| crystal | space group | theory | ρ [g/cm3] | signed distance to the hull of all other phases (positive above) [meV atom⁻¹] | crystal binding energy relative to isolated atoms [eV/atom] | DOS at EF [per eV per atom] |
|---|---|---|---|---|---|---|
| BiRa2 | I4/mmm | r²SCAN+rVV10 | 7.48 | 41 | 2.82 | 0.43 |